Calculated properties

Fe2NbTa (space group #123)
functional: DFT (r2SCAN)
sizes of spin moments (with spin-orbit coupling, Ta): 0.35 μB
sizes of spin moments (with spin-orbit coupling, Nb): 0.36 μB
sizes of spin moments (with spin-orbit coupling, Fe): 1.70 μB
net spin moment (with spin-orbit coupling): 2.07 μB per formula unit

CeCl4H2Pu (space group #187)
functional: r2SCAN+rVV10
sizes of spin moments (with spin-orbit coupling, Ce): 0.90 μB
sizes of spin moments (with spin-orbit coupling, Pu): 4.13 μB

Cu2O9PbSe3 (space group #2)
functional: DFT (r2SCAN)
sizes of spin moments (with spin-orbit coupling, Cu): 0.66 μB

AuCrTe4 (space group P2/m)
functional: r2SCAN+rVV10
sizes of spin moments (with spin-orbit coupling, Cr): 3.14 μB

PtRhTi2 (space group #123)
functional: DFT (r2SCAN)
sizes of spin moments (with spin-orbit coupling, Ti): 0.46 μB

O10Pu4U (space group #87)
functional: DFT (r2SCAN)
sizes of spin moments (with spin-orbit coupling, U): 1.02 μB
sizes of spin moments (with spin-orbit coupling, Pu): 3.65 μB
net spin moment (with spin-orbit coupling): 17.25 μB per formula unit

BiMnO4 (space group #65)
functional: r2SCAN+U
sizes of spin moments (with spin-orbit coupling, Mn): 3.22 μB

Hf3Zr3FeTe2 (space group P-62m)
functional: DFT (r2SCAN)
sizes of spin moments (with spin-orbit coupling, Fe): 1.61 μB
net spin moment (with spin-orbit coupling): 1.69 μB per formula unit

AcO6PuRh (space group #149)
functional: DFT (r2SCAN)
sizes of spin moments (with spin-orbit coupling, Pu): 2.00 μB
net spin moment (with spin-orbit coupling): 1.90 μB per formula unit

Cl6InLiNp (space group #163)
functional: r2SCAN+U
sizes of spin moments (with spin-orbit coupling, Np): 2.74 μB
net spin moment (with spin-orbit coupling): 2.87 μB per formula unit

LaPuCd2As2O2 (space group P4mm)
functional: DFT (r2SCAN)
sizes of spin moments (with spin-orbit coupling, Pu): 4.19 μB

Pd2SnU2 (space group #127)
functional: DFT (r2SCAN)
sizes of spin moments (with spin-orbit coupling, U): 2.16 μB

NbFeRhPt (space group Pmmm)
functional: DFT (r2SCAN)
sizes of spin moments (with spin-orbit coupling, Nb): 0.59 μB
sizes of spin moments (with spin-orbit coupling, Fe): 2.73 μB
net spin moment (with spin-orbit coupling): 1.90 μB per formula unit

IrPt6Zn (space group C2/m)
functional: DFT (r2SCAN)
sizes of spin moments (with spin-orbit coupling, Ir): 0.12 μB
net spin moment (with spin-orbit coupling): 0.29 μB per formula unit

Cr2GaTe4 (space group #227)
functional: r2SCAN+rVV10
sizes of spin moments (with spin-orbit coupling, Cr): 3.38 μB
net spin moment (with spin-orbit coupling): 6.76 μB per formula unit

YbCoH3 (space group Pm-3m)
functional: DFT (r2SCAN)
sizes of spin moments (with spin-orbit coupling, Co): 1.33 μB